A defect pair of an aluminum-for-silicon substitution and a fluorine-for-oxygen substitution in quartz (silica) (space group P3221) (charge -1, spin 1/2, about C1 symmetry, nucleus: O with 2 Si at 1.60 to 1.65 Å, 1.65 Å from the atom with the most spin) was studied in PBEsol on HSE06 geometries (remark: this charge is never the stable one), where its isotropic ¹⁷O hyperfine constant A_iso equals -64.8 MHz, its ¹⁷O anisotropic hfi parameter (A∥ − a)/2 equals -3.37 MHz, its ¹⁷O NQCC equals -5.46 MHz and its integrated spin magnetization in the atom's Voronoi volume equals 0.028 electrons.
Within PBEsol on HSE06 geometries, Mn on Hf's site in monoclinic HfO2 (space group P21/c) (charge -2, spin 5/2, about C1 symmetry, nucleus: O with 3 Hf at 2.08 to 2.20 Å and 1 Mn at 2.34 Å, 2.34 Å from the atom with the most spin) is found to have an isotropic ¹⁷O hyperfine constant A_iso of -6.11 MHz, a ¹⁷O anisotropic hfi parameter (A∥ − a)/2 of -1.23 MHz, a ¹⁷O NQCC of 0.41 MHz and an integrated spin magnetization in the atom's Voronoi volume of 0.047 electrons.